Computed values

rev-vdW-DF2 predicts that adsorbed CH2C(NH2)NH2 on Ni/Si-terminated NiSi(111) (remark: this method missed its lab check) has an adsorption energy E_ads (negative = bound) of -2.22 eV and a ΔE_form with CH4, NH3 and H2 gases as the energy reference of 0.98 eV.